## vitreous AlN, reaction Al-N + H2 → Al-H + H-N of one molecule with one Al-N bond, at one 1.9 Å bond picked as typical, with the attacked Al bonded to 4 N, and the leaving N to 4 Al at angles of 112°, 116° and 121° to the bond, at the transition state
r²SCAN+rVV10 results
remark: a learned potential made the glass; the attacked bond doesn't fully break
Bader charge on Al at the site of attack: 2.42 e
net Bader charge on the departing N: -2.08 e
AIM charge on the attacking hydrogen atom from the reactant molecule: -0.50 e
net Bader charge on the transferring H: 0.13 e

## vitreous Al2O3, reaction Al-O + NH3 → Al-NH2 + H-O of one molecule with one Al-O bond, at the product geometry, for one 1.77 Å bond chosen as representative, which had 4 O around the attacked Al and 3 Al around the leaving O, at 115° and 118° to the bond
r²SCAN+rVV10 results
remark: a learned potential made the glass; other bonds change too; the attacked bond doesn't fully break
Bader charge on Al at the site of attack: 2.50 e
net Bader charge on the departing O: -1.57 e
net Bader charge on the reacting molecule's N: -1.70 e
net Bader charge on the transferring H: 0.64 e

## amorphous HfAl2O5, reaction Al-O + H2O → Al-OH + H-O of one molecule with one Al-O bond, at one 1.71 Å bond picked for a low transition state, with the attacked Al bonded to 4 O, and the leaving O to 2 Al and 1 Hf at angles of 123° and 128° to the bond, with the molecule beside it, before it reacts
r²SCAN+rVV10 results
remark: a learned potential made the glass; other bonds change too
Bader charge on Al at the site of attack: 2.49 e
net Bader charge on the departing O: -1.58 e
net Bader charge on the reacting molecule's O: -1.43 e
net Bader charge on the transferring H: 0.66 e

## amorphous Al2SiO5, reaction Al-O + H2O → Al-OH + H-O of one molecule with one Al-O bond, at one 1.92 Å bond picked for a low transition state, with the attacked Al bonded to 5 O, and the leaving O to 3 Al at angles of 124° and 127° to the bond, at the transition state
r²SCAN+rVV10 results
remark: a learned potential made the glass; a higher saddle may lie on the way
Bader charge on Al at the site of attack: 2.51 e
net Bader charge on the departing O: -1.56 e
net Bader charge on the reacting molecule's O: -1.40 e
net Bader charge on the transferring H: 0.64 e